tetragonal Al2AsPO8 (space group I-4), biaxial ε∥ = -1.2%, (001) plane by PET-MAD-S 1.6 (machine-learned potential) => E_strained − E_unstrained 0.481 meV atom⁻¹, mean in-plane stress σ∥ (positive = tensile) -0.374 GPa
orthorhombic Mo3W4 (space group Fmmm), +1% (001) biaxial strain, out-of-plane dimension fixed by EAM (force field) => E_strained − E_unstrained 6.566 meV atom⁻¹, mean in-plane stress σ∥ (positive = tensile) 6.469 GPa
Ge5Si9 (space group R3m), +1% biaxial strain in the (10-10) plane by PET-MAD-S 1.6 (machine-learned potential) => E_strained − E_unstrained 2.184 meV atom⁻¹, mean in-plane stress σ∥ (positive = tensile) 1.650 GPa
Na4FeO3 (space group Cc), +1% uniaxial strain along [001] by PET-OMat-S (machine-learned potential) => E_strained − E_unstrained 0.290 meV atom⁻¹, uniaxial stress σ (positive in tension) 0.595 GPa
monoclinic ordered Ga1.5Al0.5O3 (space group Cm), biaxial ε∥ = -1%, (010) plane by MACE-MPA-0+D3(BJ) (machine-learned potential) => E_strained − E_unstrained 2.362 meV atom⁻¹, mean in-plane stress σ∥ (positive = tensile) -3.714 GPa
monoclinic WPbS2Se2 (space group P2/m), uniaxial strain ε = -1.6% along [001] by rev-vdW-DF2 => E_strained − E_unstrained 1.320 meV atom⁻¹, uniaxial stress σ (positive in tension) -1.220 GPa
rhombohedral AgFe (space group R-3m), +1.6% (10-10) biaxial strain, out-of-plane dimension fixed by MACE-MPA-0 (machine-learned potential) => E_strained − E_unstrained 5.965 meV atom⁻¹, mean in-plane stress σ∥ (positive = tensile) 3.769 GPa
orthorhombic lead bromide (space group Pnma), uniaxial strain ε = +1% along [100] by rev-vdW-DF2 => E_strained − E_unstrained 0.217 meV atom⁻¹, uniaxial stress σ (positive in tension) 0.204 GPa
tetragonal ordered InP0.5As0.5 (space group P-4m2), biaxial ε∥ = +0.75%, (001) plane by DFT-LDA => E_strained − E_unstrained 0.704 meV atom⁻¹, mean in-plane stress σ∥ (positive = tensile) 0.573 GPa
La4ZrSi2O12 (space group R-3), -2.4% biaxial strain in the (0001) plane, other dimensions held by SevenNet-l3i5+D3(BJ) (machine-learned potential) => E_strained − E_unstrained 17.26 meV atom⁻¹, mean in-plane stress σ∥ (positive = tensile) -10.38 GPa
trigonal GeSi2 (space group P-3m1), biaxial ε∥ = +3.6%, (0001) plane by DFT (PBEsol) => E_strained − E_unstrained 31.73 meV atom⁻¹, mean in-plane stress σ∥ (positive = tensile) 6.371 GPa
hexagonal ordered Ta0.5Nb0.5N (space group P-6m2), uniaxially strained by +3.6% along [1-100], zero transverse strain by DFT (PBE) => E_strained − E_unstrained 24.77 meV atom⁻¹, uniaxial stress σ (positive in tension) 19.64 GPa
zinc-blende silver chloride, uniaxially strained by +3% along [110], zero transverse strain by RPBE => E_strained − E_unstrained 1.469 meV atom⁻¹, uniaxial stress σ (positive in tension) 0.913 GPa
SiGe (space group Cm), +1.6% biaxial strain in the (001) plane, other dimensions held by GFN1-xTB (tight binding) => E_strained − E_unstrained 6.453 meV atom⁻¹, mean in-plane stress σ∥ (positive = tensile) 2.656 GPa
hexagonal tungsten disulfide (space group P63/mmc), +3% (0001) biaxial strain, out-of-plane dimension fixed by PET-OMAD-S+D3(BJ) (machine-learned potential) => E_strained − E_unstrained 28.89 meV atom⁻¹, mean in-plane stress σ∥ (positive = tensile) 8.835 GPa
monoclinic ordered Sn0.2Ge0.4Si0.4 (space group Cm), biaxial ε∥ = +0.5%, (001) plane by SevenNet-0 (machine-learned potential) => E_strained − E_unstrained 0.302 meV atom⁻¹, mean in-plane stress σ∥ (positive = tensile) 0.406 GPa
triclinic CHfSiO6 (space group P1), biaxial ε∥ = +2%, (100) plane by DFT (PBEsol) => E_strained − E_unstrained 6.722 meV atom⁻¹, mean in-plane stress σ∥ (positive = tensile) 4.644 GPa
monoclinic ordered In0.5Ga0.5N (space group Cm), uniaxial strain ε = -0.5% along [010] by GFN1-xTB (tight binding) => E_strained − E_unstrained 0.114 meV atom⁻¹, uniaxial stress σ (positive in tension) -0.517 GPa
cuprite cuprous oxide, biaxial ε∥ = +1.5%, (001) plane by rigid-ion Morse (force field) => E_strained − E_unstrained -0.479 meV atom⁻¹, mean in-plane stress σ∥ (positive = tensile) -0.406 GPa
cubic HgGa (space group P213), uniaxial strain ε = +2% along [001] by PET-OMAD-S (machine-learned potential) (remark: doubtful) => E_strained − E_unstrained -5.257 meV atom⁻¹, uniaxial stress σ (positive in tension) -1.254 GPa
orthorhombic Mo2W3Ta (space group Amm2), +4.5% [100]/[001] shear strain by PET-OMat-S (machine-learned potential) => E_strained − E_unstrained 10.50 meV atom⁻¹, shear stress τ 4.694 GPa
tetragonal Ti2SrEuO6 (space group I-42m), +2% (100) biaxial strain, out-of-plane dimension fixed by MACE-MPA-0 (machine-learned potential) => E_strained − E_unstrained 12.21 meV atom⁻¹, mean in-plane stress σ∥ (positive = tensile) 7.649 GPa
Zr3Ge3N8 (space group Imm2), +2% uniaxial strain along [001] by DFT (PBE) => E_strained − E_unstrained 2.289 meV atom⁻¹, uniaxial stress σ (positive in tension) 3.086 GPa
orthorhombic AlRu5Ta2Ti2 (space group Amm2), uniaxial strain ε = -2% along [001] by DFT (r2SCAN) => E_strained − E_unstrained 5.825 meV atom⁻¹, uniaxial stress σ (positive in tension) -6.075 GPa
gallium-I, biaxial ε∥ = +1.2%, (100) plane by SevenNet-l3i5 (machine-learned potential) => E_strained − E_unstrained 0.629 meV atom⁻¹, mean in-plane stress σ∥ (positive = tensile) 0.385 GPa
rutile titanium dioxide, biaxial ε∥ = +1.5%, (001) plane by Buckingham (force field) => E_strained − E_unstrained 6.225 meV atom⁻¹, mean in-plane stress σ∥ (positive = tensile) 6.431 GPa
monoclinic B2NP (space group Cm), uniaxial strain ε = +1.2% along [001] by PBE+D3(BJ) => E_strained − E_unstrained 1.700 meV atom⁻¹, uniaxial stress σ (positive in tension) 4.804 GPa
AlInGa2O6 (space group P-3m1), +0.5% biaxial strain in the (0001) plane by DFT (PBEsol) => E_strained − E_unstrained 0.532 meV atom⁻¹, mean in-plane stress σ∥ (positive = tensile) 1.858 GPa
orthorhombic ordered PdGe0.5Si0.5 (space group Pmc21), uniaxially strained by +2% along [001], zero transverse strain by MACE-MPA-0 (machine-learned potential) => E_strained − E_unstrained 3.757 meV atom⁻¹, uniaxial stress σ (positive in tension) 3.755 GPa
spinel magnesium gallate (space group Fd-3m), -3% (001) biaxial strain, out-of-plane dimension fixed by SevenNet-0 (machine-learned potential) => E_strained − E_unstrained 22.55 meV atom⁻¹, mean in-plane stress σ∥ (positive = tensile) -12.02 GPa
ordered MoS0.5Se1.5, nanosheet, uniaxially strained by -3% along a shortest lattice vector by DFT (PBEsol) => E_strained − E_unstrained 11.38 meV atom⁻¹, uniaxial membrane stress (negative in compression) -4.063 N/m
wurtzite gallium nitride, biaxial ε∥ = +3%, (11-20) plane by GFN1-xTB (tight binding) => E_strained − E_unstrained 13.84 meV atom⁻¹, mean in-plane stress σ∥ (positive = tensile) 5.472 GPa